When Cr₁₂Co₃Ru (Fm3̄) is calculated with DFT-PBEsol, the volume per atom is 11.2 Å^3/atom.

We ran r2SCAN+D3(BJ) on BiSb₂Te₄ (R3̄m) and found that its volume per atom is 32.8 Å^3/atom.

When Ag₂CdSiSe₂Te₂ (Fmm2) is calculated with DFT-PBEsol, the volume per atom is 27.7 Å^3/atom.

We ran MACE-MPA-0 (machine-learned potential) on RuPN (Pmn2₁) and found that its volume per atom is 11.9 Å^3/atom.